First-principles data

- Sr2HfZr2O8 (C2/m): DFT (PBEsol) static permittivity 16.0